Q: What does PET-OMat-S (machine-learned potential) give for a neutral N vacancy defect (site 3 of 4) in monoclinic Al1 In3 N4 (space group Pm, monoclinic) (32-atom cell, chemical potentials of the pure elements)?
A: The formation energy is 1.62 eV.

Task: estimate the optB88-vdW result for RbZnCl3 (space group P63/mmc).
Answer: formation energy -1.87 eV/atom

Task: estimate the DFT-PBE result for the (11-20) surface of CaMg (space group R-3m) (7.4 Å film).
Answer: mean distance to the nearest neighbour 3.329 Å, distance between the film's outermost nuclei 5.788 Å and shortest distance between two atoms 3.262 Å

Task: estimate the DFT-PBE result for rhombohedral Ga2 In1 O6 Sc1 (space group R3, rhombohedral).
Answer: highest zone-centre vibration of the computed cell 607.9 cm⁻¹ and energy of mixing from ScGaO3 and InGaO3 in the R3c structure 5.267 meV/atom

Task: estimate the r2SCAN+rVV10 result for the (11-20) surface of ScAl3N4 (space group P3m1) (8.0 Å film).
Answer: electron affinity 2.23 eV

Q: What does DFT-PBEsol give for P on the Se site (next to 3 Mg and 1 Zn) in rhombohedral Mg1 Se2 Zn1 (space group R3m, rhombohedral) (7.14% P-doped)?
A: The lattice constant a is 4.063 Å, the lattice constant c is 20.25 Å, the mean distance from the doped site to its 4 nearest neighbours is 2.437 Å and the change in volume per atom is -0.484 %.

Task: estimate the revPBE result for As on the Si site (next to 3 C) in rhombohedral C1 Si3 (space group R3m, rhombohedral) (1 out of 21) (remark: doubtful).
Answer: density of states within about 0.4 eV of the Fermi level 0.142 states/eV per atom

Q: What does PBE0 give for Ge on the Al site in chalcopyrite silver aluminium telluride (1 out of 10)?
A: The theoretical gap between filled and empty levels is 1.103 eV, the net spin moment of the cell is 1 μB and the largest spin moment on one atom is 0.112 μB.

Task: estimate the DFT (r2SCAN) result for B on the C site in monoclinic soda ash (25% B-doped).
Answer: lattice constant a 8.846 Å, lattice constant b 5.325 Å, lattice constant c 5.946 Å, mean distance from the doped site to its 3 nearest neighbours 1.354 Å and change in volume per atom 1.141 %

Q: What does revPBE give for the (110) surface of tetragonal N2 O1 Ti2 Zr1 (space group I4mm, tetragonal) (6.6 Å thick)?
A: The work function is 1.99 eV.

Task: estimate the DFT-PBE result for the (010) surface of orthorhombic Ag1 Cl3 Li2 (space group Immm, orthorhombic) (13.1 Å thick).
Answer: ionization potential 5.46 eV

Task: estimate the hybrid DFT (HSE06) result for a (110) thin film of strontium telluride (SrTe) (thickness ≈ 9 Å).
Answer: theoretical band gap 2.47 eV

Task: estimate the DFT-PBEsol result for the (001) surface of monoclinic Mg2 O3 Zn1 (space group C2/m, monoclinic) (5.7 Å thick).
Answer: surface energy 1.41 J/m2

Q: What does SevenNet-l3i5 (machine-learned potential) give for the (010) surface of orthorhombic scandium(III) selenide (Sc2Se3) (space group Pnma, orthorhombic) (5.7 Å thick)?
A: The surface energy is 0.55 J/m2.

Q: What does DFT (r2SCAN) give for the (001) surface of cubic titanium (Ti) (space group Fm-3m, cubic) (8.1 Å thick)?
A: The theoretical band gap is 0.00 eV.
When bulk Ti (hexagonal) is measured, the band gap is 0 eV (a metal, no gap).

Task: estimate the DFT-PBEsol result for a (100) thin film of Mo1 Si4 W1 (~8 Å slab cut parallel to {001} of the tetragonal parent structure, with Ge occupying the outermost Si sites).
Answer: density of states within about 0.2 eV of the Fermi level 0.530 states/eV per atom